DFT results

- H_i near the HfO2/InAs(001) interface with In termination, 1.8 Å into the InAs from interface 1, the upper cation-terminated (001) face of InAs against HfO2, bonded to 1 O at charge +1, bonded to 1 In at charge -1: HSE06 (remark: one site in one model; shallow levels aren't counted; its depth differs with its charge) stable charge across the gap of InAs 1 e